First-principles data

hexagonal BN, vacancy–Be complex (VN–BeB), at the measured lattice, charge -1, spin 1/2, about C2v symmetry, nucleus: B with 3 N at 1.43 to 1.44 Å, 2.47 Å from the atom with the most spin by DD-PBE0 on HSE06 geometries -> isotropic ¹¹B hyperfine coupling constant 4.55 MHz, dipolar hyperfine coupling T of ¹¹B (A∥ = a$_{iso}$ + 2T) 3.41 MHz, boron-11 quadrupole coupling constant (QCC) 3.56 MHz, Voronoi atomic spin population ρ 0.048 electrons